DFT results

When the (01-15) Al3Ca surface (#166) is calculated with r²SCAN, the surface formation energy is 0.92 J/m2.